DFT results

Pd3Co2 in Cmmm, no. 65, spins 120° spiral
functional: HSE
magnetization M: 0.0 μ_B/atom

KV2S2O in P4/mmm, no. 123, +1.6% biaxial strain in the (001) plane, other dimensions held
functional: HSE03
magnetization M: 0.0 μ_B/atom

Fe2Rh3Pt2 in C2/m, on the lattice of Ir2Rh3Pt2
functional: r²SCAN
magnetization M: 1.3 μ_B/atom

MgAgAs-type ErPtSb
functional: r²SCAN
magnetization M: 1.0 μ_B/atom

chromium selenide bromide in C2/m, no. 12
functional: r²SCAN
magnetization M: 1.0 μ_B/atom

Heusler MnCo2Si
functional: SCAN
magnetization M: 1.2 μ_B/atom
measured: saturation moment per atom = 1.27 μB

Ni2CoSn in F-43m, no. 216
functional: MGGAC
magnetization M: 0.5 μ_B/atom

manganese aluminum boride MAB phase
functional: LDA (VWN)
magnetization M: 0.1 μ_B/atom

IrCo2NiAl4 in R-3m
functional: HISS
magnetization M: 0.3 μ_B/atom

Mg2Mn2S3Te in Cm, no. 8, spins up-up-down
functional: DFT-LDA
magnetization M: 0.4 μ_B/atom

bcc cobalt
functional: DFT-LDA
magnetization M: 1.6 μ_B/atom
measured: saturation moment per atom = 1.41 μB (bcc)

CrAu2 in I4/mmm, no. 139, +2.4% uniaxial strain along [001], other dimensions held
functional: HSE
magnetization M: 0.0 μ_B/atom

CsUAgS3 in Cmcm
functional: AM05
magnetization M: 0.3 μ_B/atom

Mn4Ru2Pd2CoNi3 in I4mm
functional: GGA-PBEsol
magnetization M: 1.4 μ_B/atom

BaLaFeTaO6 in I-4
functional: SCAN+rVV10
magnetization M: 0.4 μ_B/atom

Ti2CoAl5 in P4/mmm, no. 123, at 1.5 GPa
functional: LDA+SOC
magnetization M: 0.0 μ_B/atom

CoNi12Ga3 in P4/mmm, no. 123
functional: GGA-PBEsol
magnetization M: 0.4 μ_B/atom

Mn4Sb2AsP in P-3m1
functional: r²SCAN
magnetization M: 1.6 μ_B/atom

BaCaMn4Sb4 in Pm, no. 6
functional: r²SCAN
remark: doubtful: it relaxed to a cell whose proportions differ from the given one's by over 8%
magnetization M: 1.7 μ_B/atom

AuNiO2 in C2/c, on the lattice of AgNiO2
functional: GGA-PBEsol
magnetization M: 0.2 μ_B/atom

Fe5Ga in C2/m, no. 12, spins ferromagnetic
functional: GGA-PBEsol
magnetization M: 1.8 μ_B/atom

TaWCo6 in Pmm2, no. 25
functional: rev-vdW-DF2
magnetization M: 0.3 μ_B/atom

MnGeSb2O8 in Cmmm
functional: optB88-vdW
remark: not the ground state
magnetization M: 0.4 μ_B/atom

Ta2FeCu in P4/mmm, no. 123, on the lattice of Hf2FeCu
functional: PBEsol+SOC
magnetization M: 0.3 μ_B/atom